Calculated properties

Formula	Symmetry	Functional	Remark	net spin moment [μ_B/atom]
AuPO4	C2/c	HSE06	-	0.0
LaMgAg$_4$	Cmmm	r2SCAN	-	0.0
Tb$_2$Ni$_2$Sn	P4/mbm	r2SCAN	4f moments left out	0.0
CuInSnS$_4$ thiospinel	Imma	r2SCAN	-	0.0
Zr$_{27}$Ti$_{26}$C$_{54}$As	P-1	r2SCAN	-	0.0
YRh6As4	P-6m2	r2SCAN	-	0.0
KNaZnAs$_2$O$_7$	P2$_1$/c	r2SCAN	-	0.0
AgIn$_2$SbTe$_2$	I-4m2	r2SCANh	-	0.0
SiSe	Cmc2$_1$	HSE06+D3	-	0.0
CsNa$_2$PS$_4$	I-42m	r2SCAN	-	0.0
CsCl-type CsF	Pm-3m	r2SCAN	-	0.0
Li$_3$Bi$_5$(PO$_4$)$_6$	R3	HSE06	-	0.0
Ba2SiTe2Se2	P21/m	r2SCAN+rVV10	-	0.0
BaIn$_2$Te$_4$	Cccm	r2SCAN	-	0.0
SmPd5As	P4/mmm	r2SCAN	4f moments left out	0.0
Co$_5$Ni	P-62m	r2SCAN	-	1.6